When Te substituting for Se in RbCo2Se2 (space group I4/mmm) (1 in 10) is calculated with r²SCAN (remark: doubtful: it relaxed to a cell whose proportions differ from the given one's by over 8%), the substitution energy E$_{sub}$ is 0.65 eV. When Cu substituting for Pt (site 1 of 4) in Ti2Pt9Ge (space group P4/mmm) (1 in 18) is calculated with r²SCAN+rVV10, the substitution energy E$_{sub}$ is 0.26 eV. When B substituting for C in Si7C (space group I-42m) (1 in 8) is calculated with PET-OMAD-S (machine-learned potential), the substitution energy E$_{sub}$ is -0.33 eV. When As substituting for Zn (site 2 of 3) in Zn2SiO4-V (space group Imma) (1 in 8) is calculated with LAK (remark: doubtful: it includes the strain energy of another functional's geometry), the substitution energy E$_{sub}$ is 5.12 eV. When Ga-site Cd in orthorhombic GaLiK$_2$As$_2$ (space group Cmce, orthorhombic) (1 in every 4 substituted) is calculated with LDA (remark: doubtful: it includes the strain energy of another functional's geometry), the substitution energy E$_{sub}$ is 0.87 eV. We ran r²SCAN+D3(BJ) on Sb substituting for Sn (next to 5 Se and 1 Te) in Sn2Se3Te (space group Pm) (1 in 8) and found that its substitution energy E$_{sub}$ is 0.74 eV. We ran PET-OMat-S (machine-learned potential) on Rb-site Ba in tetragonal HgNaRb$_2$F$_6$ (space group I4/m, tetragonal) (1 in every 6 substituted) and found that its substitution energy E$_{sub}$ is -5.20 eV. We ran SCAN+rVV10 on In-site Hg (9-fold site) in trigonal In$_5$PtY$_3$ (space group P31m, trigonal) (1 in every 15 substituted) (remark: doubtful: it includes the strain energy of another functional's geometry) and found that its substitution energy E$_{sub}$ is -0.28 eV.